Calculated properties

HSE06 gives CS2 (#136) (at 0.5 GPa) a calculated direct band gap of 3.623 eV. PET-MAD-S 1.6 (machine-learned potential) predicts that Zr4Ru2NiGa (R-3m) (-0.8% uniaxial strain along [0001]) has a cell volume per atom of 17.4 A^3/atom.